DFT results

the second intermediate in the aqueous cleavage of the Si-N bond of SiF3-NHCH3 (a cluster model of SiCN) by H3PO4 (3 further explicit waters, etchant at 1 mol/L, associative path; at this point: adduct) was studied in B3LYP-D4/C-PCM, where its Si-N bond distance (bond to the leaving group) equals 1.923 Å, its Si–O distance to the incoming group equals 1.657 Å and its angle subtended at the central atom by the added group and the leaving group equals 91 °.
Within B3LYP-D4/C-PCM, the fourth transition state in the aqueous cleavage of the Si-N bond of SiF3-NHSi(CH3)3 (a cluster model of SiCN) by water (helped by H3PO4) (3 further explicit waters, etchant at 1 mol/L, associative path; at this point: Si-O breaks and 2 H transfers) is found to have a Si-N bond distance (bond to the leaving group) of 1.911 Å and a magnitude of the imaginary frequency ν‡ of 555 1/cm.
Within B3LYP-D4/C-PCM, the first transition state for cleavage of the Si-N bond in the silicon nitride cluster model Si(NH$_{2}$)(OH)$_{2}$-NH$_{2}$ by aqueous H$_{2}$F$_{3}$⁻ (3 further explicit waters, etchant at 1 mol/L, associative path; at this point: Si-F forms and H transfer) is found to have a Si-N bond distance (bond to the leaving group) of 1.693 Å, a magnitude of the imaginary frequency ν‡ of 74 1/cm, an internuclear distance of the nascent Si–F bond of 2.615 Å and a bond angle between the attacking and departing groups of 76 °.
Within B3LYP-D4/C-PCM, the SiCN model cluster SiF$_{3}$-N(CH$_{3}$)SiH$_{3}$ at the second transition state of its silicon–nitrogen bond scission by HF in aqueous medium (3 further explicit waters, etchant at 1 mol/L, associative path; at this point: H transfer) is found to have a Si-N bond distance (bond to the leaving group) of 1.794 Å and a magnitude of the imaginary frequency ν‡ of 914 1/cm.
Within B3LYP-D4/C-PCM, the second intermediate in the aqueous cleavage of the Si-N bond of Si(NHSiH3)(NH2)2-NHSiH3 (a cluster model of silicon nitride) by OH⁻ with N(CH3)4⁺ (3 further explicit waters, etchant at 1 mol/L, its parts already together, associative path; at this point: adduct) is found to have a Si-N bond distance (bond to the leaving group) of 1.751 Å, a Si–O distance to the incoming group of 1.753 Å and an angle subtended at the central atom by the added group and the leaving group of 95 °.
the second transition state in the aqueous cleavage of the Si-N bond of Si(NH2)(OH)2-NHSiH3 (a cluster model of silicon nitride) by F⁻ with NH4⁺ (3 further explicit waters, etchant at 1 mol/L, its parts already together, associative path; at this point: H transfer) was studied in B3LYP-D4/C-PCM, where its Si-N bond distance (bond to the leaving group) equals 1.882 Å and its magnitude of the imaginary frequency ν‡ equals 1118 1/cm.
Within B3LYP-D4/C-PCM, the first transition state in the aqueous cleavage of the Si-N bond of Si(OH)3-NHSiH3 (a cluster model of silicon nitride) by acid hydrolysis with H3O⁺ (4 further explicit waters, etchant at 1 mol/L, associative path; at this point: Si-O forms) is found to have a Si-N bond distance (bond to the leaving group) of 1.889 Å, a magnitude of the imaginary frequency ν‡ of 140 1/cm, an internuclear distance of the nascent Si–O bond of 2.331 Å and a bond angle between the attacking and departing groups of 174 °.
the transition state in the aqueous cleavage of the Si-N bond of Si(CH3)3-NHSiH3 (a cluster model of SiCN) by HF2⁻ with NH4⁺ (3 further explicit waters, etchant at 1 mol/L, its parts already together, direct path with no adduct; at this point: Si-F forms and Si-N breaks) was studied in B3LYP-D4/C-PCM, where its Si-N bond distance (bond to the leaving group) equals 1.930 Å, its magnitude of the imaginary frequency ν‡ equals 90 1/cm, its internuclear distance of the nascent Si–F bond equals 2.569 Å and its bond angle between the attacking and departing groups equals 173 °.